Simulation summary

[r2SCAN+rVV10] InScBa2Te5 (#36): elastic shear modulus = 18.4 GPa, Young's modulus = 46.6 GPa, Poisson's coefficient ν = 0.27, mass density = 5.63 g/cm³, bulk modulus B = 33.0 GPa, A^U = 0.50
[r2SCAN+rVV10] NiDy6Cl10 (#2): average volume per atom = 26.4 Å³/atom
[r2SCAN+U] Mo2CaBa3O9 (#5): VB1–VB2 splitting in the spin channel of the VBM = 0.14 eV
[r2SCAN+SOC] α-strontium bromide: valence-band spin splitting Δv = 0.00 meV, k-linear spin-splitting coefficient of the valence band = 0.00 eV Å, spin-orbit-induced spin splitting in the conduction band = 0.00 meV, coefficient α of the linear-in-k spin splitting in the conduction band = 0.00 eV Å
[r²SCAN] LaYAu2Ge2 (P3m1): bulk modulus B = 93 GPa
[r2SCAN+U] BiNiSbO6 (P42nm): Bi 6s PDOS per atom integrated over occupied states = 1.0, Bi 6s-band center vs. VBM (occupied states) = -9.29 eV, Bi 6p PDOS per atom integrated over occupied states = 1.1, Bi 6p-band center vs. VBM (occupied states) = -4.46 eV, Ni 3d PDOS per atom integrated over occupied states = 8.2, Ni 3d-band center vs. VBM (occupied states) = -2.09 eV
[r2SCAN+rVV10] HfPu2Na3Se6 (#12): average net Bader charge per Na atom = 0.86 e, average net Bader charge per Pu atom = 1.61 e, average net Bader charge per Hf atom = 2.07 e, average net Bader charge per Se atom = -1.31 e
[r2SCAN+rVV10 shifted to the HSE06 gap] VRbOCl4 (#5): n(0) = 1.96, ε_inf = 3.86, refractive index at 589 nm = 2.10, double refraction at long wavelengths = 0.202, birefringence value (Δn) at λ = 589 nm = 0.357, threshold energy for direct absorption of 1 per micrometer = 2.59 eV
[r²SCAN] Mo3Hf (#71): E_form = -0.06 eV atom⁻¹
[r2SCAN+rVV10] C10H8I3N2Sb (#2): energy above the convex hull = 220 meV atom⁻¹, atomization energy per atom = 4.74 eV atom⁻¹, mass density = 3.03 g/cm³, E_form (SOC) = -0.047 eV atom⁻¹
[r2SCAN+U] Fe2NaO3 (#11): hole mass along the b-axis = 3.9 m_0, hole effective mass along a = 6.3 m_0
[r2SCAN+U] spinel cobalt manganite: average Bader volume of Co = 11.2 Å³, average Bader volume of Mn = 7.9 Å³, average Bader volume of O = 12.3 Å³
[r²SCAN] Cs2In2Te6O16 (#2): elastic constant C11 = 88.7 GPa, elastic constant C12 = 20.8 GPa, elastic constant C13 = 27.3 GPa, elastic constant C22 = 34.8 GPa, elastic constant C23 = 22.7 GPa, elastic constant C33 = 74.4 GPa
[r²SCAN] GaCs2H3P4O14 (#14): closest H–O contact distance = 1.02 Å, closest P–O contact distance = 1.49 Å, closest Ga–O contact distance = 1.96 Å, closest Cs–O contact distance = 3.14 Å
[r²SCAN] Pu2C3-type gadolinium sesquicarbide: E_form = -0.34 eV atom⁻¹
[r²SCAN] Zn6Au4Ca (#187): resistivity–mean free path product along the worst axis = 17.3 ×10⁻¹⁶ Ω m²